| Crystal | Symmetry | Method | Specific heat at constant volume at 298 K [kJ/(kg K)] |
|---|---|---|---|
| NbNaKOF5 | Pna21 | r2SCAN | 0.713 |
| iridium trifluoride (IrF3) | Fd-3m | r2SCAN | 0.318 |
| NaYS2 | R-3m | r2SCAN | 0.526 |
| Ag2Ba3S4 | C2/m | r2SCAN+rVV10 | 0.285 |
| V2TiO4 | Fd-3m | r2SCAN+U | 0.619 |
| Bi2OS2 | Cmc21 | r2SCAN | 0.231 |
| Li4TiO4 | Cmcm | r2SCAN | 1.14 |
| NaKGeO3 | Pna21 | r2SCAN | 0.656 |
| AgF2 | Pbcn | r2SCAN+rVV10 | 0.457 |
| CrAlLa3Se7 | P1 | r2SCAN+rVV10 | 0.271 |
| Tb2SrS4 | Pnma | r2SCAN | 0.305 |
| CoMgF4 | I41md | r2SCAN+U | 0.779 |
| Nb2Ir2GaSb | I-42d | r2SCAN | 0.185 |
| Ag3GeF7 | Cm | r2SCAN | 0.446 |
| ZrNiBa2S5 | Cmc21 | r2SCAN+rVV10 | 0.356 |
| PbBaGeO4 | P212121 | r2SCAN | 0.295 |